Computed values

amorphous InGaZnO_x (In/Ga/Zn molar ratio 1/1/4), O atom (bonded to 1 In and 3 Zn; 3.05 Å from the defect) at an O vacancy holding one H (charge +1; as H on metal; the missing O was bonded to 1 In and 2 Zn; nearest metals Zn at 1.7 Å, Zn at 1.7 Å, Zn at 2.8 Å, In at 3.0 Å and In at 3.3 Å); LAK on r2SCAN geometries (remark: such values missed their lab check; a learned potential made the glass; includes a lasting rearrangement of the glass); quadrupole coupling C_Q of ¹⁷O 1.15 MHz
amorphous InGaZnO_x (In/Ga/Zn molar ratio 2/1/2), O atom (bonded to 2 In, 1 Ga and 1 Zn; 3.37 Å from the defect) at an O vacancy (charge +2; the missing O was bonded to 3 In and 1 Zn; nearest metals Zn at 2.0 Å, In at 2.2 Å, In at 2.6 Å, Zn at 2.8 Å and In at 3.2 Å); LAK on r2SCAN geometries (remark: such values missed their lab check; a learned potential made the glass; the sign means little, as η is near 1); quadrupole coupling C_Q of ¹⁷O -3.30 MHz
amorphous In-Ga-Zn oxide (In:Ga:Zn = 1:3:2), O atom (bonded to 2 In and 1 Ga; 3.39 Å from the defect) at an O vacancy (charge +2; the missing O was bonded to 1 In, 1 Ga and 2 Zn; nearest metals Ga at 2.0 Å, Zn at 2.1 Å, Zn at 2.5 Å, In at 2.7 Å and Ga at 3.5 Å); r2SCAN (remark: such values missed their lab check; a learned potential made the glass; includes a lasting rearrangement of the glass; the sign means little, as η is near 1); quadrupole coupling C_Q of ¹⁷O 4.53 MHz; field-gradient asymmetry η 0.91
amorphous In-Zn oxide (In:Zn = 1:1), O atom (bonded to 3 In; 3.07 Å from the defect) at an O vacancy holding one H (charge -1; as H on metal; the missing O was bonded to 1 In and 2 Zn; nearest metals Zn at 1.8 Å, In at 2.4 Å, Zn at 2.4 Å, In at 3.4 Å and Zn at 3.7 Å); r2SCAN (remark: such values missed their lab check; a learned potential made the glass; it may ionize in a larger cell; metals trap two of the electrons, and in HSE06 such forms are almost never as stable as charge +1); quadrupole coupling C_Q of ¹⁷O 5.83 MHz; field-gradient asymmetry η 0.24
amorphous InGaZnO_x (In/Ga/Zn molar ratio 3/2/1), O atom (bonded to 2 In and 1 Ga; 3.47 Å from the defect) at interstitial H (charge -1; as a hydroxyl; nearest metals In at 2.5 Å, In at 2.6 Å, Ga at 2.6 Å, In at 2.6 Å and In at 2.8 Å); HSE06 on r2SCAN geometries (remark: such values missed their lab check; a learned potential made the glass; it may ionize in a larger cell; metals trap two of the electrons, and in HSE06 such forms are almost never as stable as charge +1; the sign means little, as η is near 1); quadrupole coupling C_Q of ¹⁷O 5.03 MHz
amorphous Ga-Zn-O with Ga:Zn = 1:2, O atom (bonded to 3 Ga and 1 Zn at 1.88 to 2.14 Å), defect-free, quenched sample 6; HSE06 on r2SCAN geometries (remark: such values missed their lab check; a learned potential made the glass; the sign means little, as η is near 1); quadrupole coupling C_Q of ¹⁷O -2.65 MHz
amorphous In-Zn-O with In:Zn = 1:5, O atom (bonded to 1 In and 3 Zn; 2.93 Å from the defect) at interstitial H (charge -1; as H on metal; nearest metals Zn at 1.6 Å, In at 1.9 Å, Zn at 2.2 Å, Zn at 3.1 Å and In at 3.2 Å); r2SCAN (remark: such values missed their lab check; a learned potential made the glass; usually not the lowest form at this charge; includes a lasting rearrangement of the glass); quadrupole coupling C_Q of ¹⁷O 3.11 MHz; field-gradient asymmetry η 0.47
amorphous In-Zn oxide (In:Zn = 2:1), O atom (bonded to 3 In at 2.05 to 2.17 Å), defect-free, quenched sample 4; r2SCAN (remark: such values missed their lab check; a learned potential made the glass); quadrupole coupling C_Q of ¹⁷O 5.12 MHz; field-gradient asymmetry η 0.25
In2O3 in the amorphous phase, O atom (bonded to 4 In at 2.13 to 2.21 Å), defect-free, quenched sample 7; r2SCAN (remark: such values missed their lab check; a learned potential made the glass); quadrupole coupling C_Q of ¹⁷O -1.17 MHz; field-gradient asymmetry η 0.52
amorphous InGaZnO_x (In/Ga/Zn molar ratio 1/4/1), O atom (bonded to 1 In, 2 Ga and 1 Zn; 2.63 Å from the defect) at interstitial H (charge -1; as H on metal; nearest metals In at 1.7 Å, Ga at 2.6 Å, In at 2.7 Å, Ga at 2.8 Å and Zn at 2.8 Å); r2SCAN (remark: such values missed their lab check; a learned potential made the glass; usually not the lowest form at this charge; the sign means little, as η is near 1); quadrupole coupling C_Q of ¹⁷O 3.00 MHz; field-gradient asymmetry η 0.99
amorphous Ga2O3, O atom (bonded to 3 Ga at 1.84 to 1.97 Å) (the lower in coupling of 2 such), defect-free, quenched sample 7; r2SCAN (remark: such values missed their lab check; a learned potential made the glass); quadrupole coupling C_Q of ¹⁷O 5.51 MHz; field-gradient asymmetry η 0.72
amorphous In-Ga-Zn oxide (In:Ga:Zn = 2:1:3), O atom (bonded to 1 In, 2 Ga and 1 Zn at 1.90 to 2.32 Å), defect-free, quenched sample 7; HSE06 on r2SCAN geometries (remark: such values missed their lab check; a learned potential made the glass); quadrupole coupling C_Q of ¹⁷O -1.53 MHz
amorphous InGaZnO_x (In/Ga/Zn molar ratio 2/3/1), O atom (bonded to 2 Ga and 1 Zn at 1.84 to 2.07 Å), defect-free, quenched sample 7; HSE06 on r2SCAN geometries (remark: such values missed their lab check; a learned potential made the glass); quadrupole coupling C_Q of ¹⁷O 6.03 MHz
amorphous Ga-Zn-O with Ga:Zn = 2:1, O atom (bonded to 2 Ga and 2 Zn at 1.85 to 2.36 Å), defect-free, quenched sample 3; r2SCAN (remark: such values missed their lab check; a learned potential made the glass); quadrupole coupling C_Q of ¹⁷O -4.22 MHz; field-gradient asymmetry η 0.62
amorphous InGaZnO_x (In/Ga/Zn molar ratio 3/1/1), O atom (bonded to 3 In; 2.18 Å from the defect) at interstitial H (charge +1; as a hydroxyl; nearest metals Ga at 2.4 Å, In at 2.6 Å, Ga at 2.6 Å, In at 2.9 Å and In at 2.9 Å); HSE06 on r2SCAN geometries (remark: such values missed their lab check; a learned potential made the glass); quadrupole coupling C_Q of ¹⁷O 3.88 MHz
amorphous InGaZnO_x (In/Ga/Zn molar ratio 1/3/6), O atom (bonded to 1 Ga and 2 Zn; to 1 In, 1 Ga and 2 Zn without the defect; 3.49 Å from the defect) at interstitial H (charge -1; as a hydroxyl; nearest metals Zn at 2.3 Å, Zn at 2.4 Å, Ga at 2.6 Å, Zn at 2.6 Å and In at 3.0 Å); HSE06 on r2SCAN geometries (remark: such values missed their lab check; a learned potential made the glass; metals trap two of the electrons, and in HSE06 such forms are almost never as stable as charge +1; includes a lasting rearrangement of the glass); quadrupole coupling C_Q of ¹⁷O 4.64 MHz